Simulation summary

dimercury difluoride (HgF) [I4/mmm, No. 139], under 0.5 GPa pressure by GW (G0W0@r²SCAN) -> calculated lowest direct bandgap 4.209 eV